DFT results

Calculations on the (101) surface of Ag2HgSnTe4 (I-4) with r²SCAN+rVV10 yield a surface energy per unit area of 0.35 J m-2.
Calculations on the rubidium mercury phosphide Rb$_{4}$HgP$_{2}$ (No. 166) with HSE yield a theoretical E$_{g}$^dir of 1.54 eV and a theoretical band gap including spin-orbit coupling of 1.40 eV.
Calculations on chalcopyrite BeSnAs$_{2}$ (No. 122) with HSE yield a theoretical E$_{g}$^dir of 1.51 eV.
Calculations on the (110) surface plane of lead-tin yellow type I (Pb$_{2}$SnO$_{4}$) (No. 135) with r²SCAN+rVV10 yield a valence band maximum below the vacuum level of 5.02 eV.
With r²SCAN, we obtain for the (001) surface plane of Mn-Fe compound Mn$_{3}$Fe (No. 1) a surface energy per unit area of 1.84 J m-2.
Calculations on the Ti$_{3}$GeC$_{2}$(10$\bar{1}$1) surface (No. 194) with r²SCAN yield a surface energy per unit area of 2.23 J m-2.
Calculations on the strontium copper zinc oxide Sr$_{7}$Cu$_{16}$ZnO$_{24}$ (No. 5) with r²SCAN+U yield a crystallographic density D$_{x}$ of 5.55 g/cc.
With r²SCAN, we obtain for the (231) surface plane of Ir-Zn compound IrZn$_{4}$ (No. 87) a work function Φ of 4.45 eV.